r2SCAN+rVV10 predicts that RuCs2Br2Cl4 (I4/mmm) has an electron effective mass mn* (density of states) of 13 m0, an effective density of states in the conduction band at 300 K of 1.2e+21 cm⁻³, an energy separation to the next conduction band of the same spin of 0.00 eV, an effective mass of holes of 5.8 m0, a density of states effective mass of holes of 4.4 m0 and a NV (300 K) of 2.4e+20 cm⁻³.